[PBEsol] ordered Ga0.5Al0.5Sb0.75As0.25 in P3m1: E_f = -0.15 eV atom⁻¹
[HSE06@PBE] antifluorite disodium selenide(110) surface in Fm-3m, 9.7 Å thick: electron affinity = 2.41 eV
[PBEsol] BiLi5(10-10) surface in R32, 9.1 Å thick: work function Φ = 2.46 eV
[PBE] AuMg3(0001) surface in P63/mmc, 8.6 Å thick: average nearest-neighbour interatomic distance = 2.785 Å, slab thickness between the outermost nuclei = 6.964 Å, shortest interatomic distance = 2.717 Å